DFT results

compound	system	theory	remark	work function [eV]
clean (110) surface of molybdenum	inhibitor layer of 1-hexene (bound by BuCHCH2 → BuCHCH2*), 1.54 nm² periodic slab, molecular surface concentration 0.7 nm⁻²	r2SCAN+rVV10	another form of the layer is likelier	4.15
bare W(110)	full inhibitor layer of (dimethylamino)dimethyl(3,3,3-trifluoropropyl)silane (bound by SiMe2(C2H4CF3)(NMe2) → SiC6H13NF3* + CH3*), 1.48 nm² cell, 1.3 molecules per nm²	r2SCAN+rVV10	this form may be reached only by further steps	3.99
clean (111) surface of rhodium	inhibitor layer of (dimethylamino)trimethylsilane (bound by SiMe3(NMe2) → SiC5H14N* + ½ H2), 0.99 nm² periodic slab, molecular surface concentration 1.0 nm⁻²	r2SCAN+rVV10	-	3.90
clean (10-10) surface of ruthenium	full inhibitor layer of (dimethylamino)trimethylsilane (bound by SiMe3(NMe2) → SiC5H14N* + ½ H2), 0.92 nm² periodic slab, molecular surface concentration 2.2 nm⁻²	r2SCAN+rVV10	-	3.41
clean (111) surface of copper	inhibitor layer of diethyl disulfide (bound by Et2S2 → 2 C2H5S*), 1.48 nm² periodic slab, molecular surface concentration 0.7 nm⁻²	r2SCAN+rVV10	-	4.28
clean TiN(100) surface	full inhibitor layer of tris(dimethylamino)(methyl)silane (bound by SiMe(NMe2)3 → SiC7H20N3* + ½ H2), 1.78 nm² periodic slab, molecular surface concentration 1.1 nm⁻²	r2SCAN+rVV10	its electronic state is in doubt; this layer may not form	2.19
bare cubic-phase TaN(100) with a distortion	inhibitor layer of (dimethylamino)trimethylsilane (bound by SiMe3(NMe2) → SiC5H14N* + ½ H2), 1.54 nm² periodic slab, molecular surface concentration 0.6 nm⁻²	r2SCAN+rVV10	its electronic state is in doubt	2.90
disordered RuO2 layer on Ru(0001), with 3.8 OH per nm² (a model of ruthenium's native oxide)	inhibitor layer of pyridine (bound by pyridine → pyridine*), 1.57 nm² cell, 0.6 molecules per nm²	r2SCAN+rVV10	one patch of a glass that a learned potential made	4.43
bare Ta(110)	inhibitor layer of butanethiol (bound by BuSH → C4H9S* + ½ H2), 1.23 nm² cell, 0.8 molecules per nm²	r2SCAN+rVV10	-	4.16